DFT results

compound	space group	functional	computed E_gap [eV]
RhLi8O6	P63cm, hexagonal	PBE	0.00